DFT results

When PbCo5 in Cmmm, No. 65 is calculated with DFT (PBEsol), the cell volume per atom is 12.2 Å3/atom.
When C2H5O3Re in P2_1/c, No. 14 is calculated with DFT-LDA, the calculated Eg (direct) is 3.677 eV.
We ran DFT (PBEsol) on Pb3SnCo8Mn4 in Pm-3m, No. 221 (-1.6% axial strain in the [001] direction) and found that its D(E) averaged from about 0.4 eV below to about 0.4 eV above EF is 0.510 states/eV per atom, its degree of spin polarisation around EF is 32.53 %, its maximum local spin moment is 3.300 μ_B, its E(ε) − E(0) is 1.467 meV per atom and its σ (uniaxial, tension positive) is -2.132 GPa.
We ran MACE-MPA-0 (machine-learned potential) on YCd2SrTe4 in Imma, No. 74 (Imma configuration, 62% heteroatomic pairs) and found that its cell volume per atom is 32.0 Å3/atom.
We ran r2SCAN meta-GGA on Bi2CaSiO6 in R3, No. 146 and found that its D_calc is 7.575 g/cm^3, its ⟨dNN⟩ is 1.960 Å, its length of lattice vector a is 5.624 Å, its c is 13.97 Å and its mean bond length between the Si site and its 6 nearest neighbours is 1.817 Å.
When Hg3Be2SSe4 in I-4m2, No. 119 is calculated with optPBE-vdW, the formation energy from the elements is -0.37 eV per atom.
When C14H12CoN2O10 in P-1, No. 2 (P = 2 GPa) is calculated with r²SCAN+rVV10, the longest Co–neighbour distance in the first coordination sphere is 2.088 Å and the change in cell volume is -7.671 %.
When Ti7Te in Fm-3m, No. 225 (P = 12 GPa) is calculated with DFT (PBEsol), the cell volume per atom is 15.4 Å3/atom.
When Pt3V2 in Immm, No. 71 is calculated with r2SCAN meta-GGA, the length of lattice vector a is 2.710 Å, the cell length b is 3.826 Å, the c is 13.82 Å, the D_calc is 15.92 g/cm^3, the ⟨dNN⟩ is 2.663 Å and the minimum first-shell distance around Pt is 2.656 Å.
We ran DFT-LDA on magnesium orthosilicate (Mg2SiO4) in C2/m, No. 12 and found that its electron effective mass is 0.37 m0.
When CaLi2GeSe4 in I-42m, No. 121 is calculated with evGW@r²SCAN, the calculated VBM–CBM gap is 3.01 eV.
We ran r2SCAN meta-GGA on MnSeO5 in C2/c, No. 15 and found that its cell volume per atom is 12.0 Å3/atom.
When InAu4Ca5 in P4/mmm, No. 123 is calculated with DFT (PBEsol), the cell volume per atom is 23.8 Å3/atom.
When CN2OSe2 in P2_12_12_1, No. 19 is calculated with HSE06+D3(BJ), the photon energy at which the absorption coefficient reaches 10 μm⁻¹ is 2.478 eV, the reflectance (589 nm) is 19.07 %, the refractive index n (λ = 589 nm) is 2.551, the extinction coefficient k at 589 nm is 0.003, the refractive index n (λ = 193 nm) is 2.212 and the extinction coefficient k at 193 nm is 1.095.
We ran DFT (PBEsol) on RhTiCaP2 in I-4m2, No. 119 and found that its D_calc is 5.081 g/cm^3, its ⟨dNN⟩ is 2.547 Å, its length of lattice vector a is 4.044 Å, its c is 10.11 Å and its mean bond length between the Ti site and its 4 nearest neighbours is 2.407 Å.
We ran HSE06+BSE on As2O3 in R3m (-2% uniaxial strain along [1-100]) and found that its binding energy Eb of the lowest-energy direct exciton is 0.666 eV, its lowest bright exciton energy is 4.054 eV and its n at 589 nm including e–h interaction is 2.013. Measurements on unstrained As2O3 (phase not stated) find a refractive index of 1.755 (single crystal, at 589 nm).